Formula; Symmetry; System; Functional; Remark; Result
CoO6SeSr; P312, no. 149; -; PBEsol+DMFT; -; "largest lasting moment of a d shell in the paramagnet 0.980 μB; largest instantaneous moment of a d shell 1.539 μB"
S2Se8Sn4Ti; P3m1, no. 156; point defect Cl_S (site 2 of 2), 1 in 6; rVV10; doubtful; substitution energy -0.58 eV
HfNbSe3Te; Pm, no. 6; -; revTPSS; -; computed band gap 0.00 eV
HgZn4SeTe4; R3m; -; HSE06 hybrid DFT; -; computed smallest direct gap 0.818 eV
Ti6AuAs2; P31m; neutral Ti-on-As antisite, 27-atom cell, from the pure elements; HSE06 hybrid DFT; doubtful: it includes the strain energy of another functional's geometry; defect formation energy 4.12 eV
Cu5Pt7; Pmm2, no. 25; -; HSE06 hybrid DFT; -; density of states within about 0.4 eV of the Fermi level 0.483 states/eV per atom
Pt9TaY2; P4/mmm, no. 123; neutral point defect Ta_Pt (site 4 of 4), 24-atom cell, from the pure elements; r2SCAN meta-GGA; -; defect formation energy 1.51 eV
Hf2PtSe10Sn2; -; sheet; HSE06 hybrid DFT; -; ionization potential 6.30 eV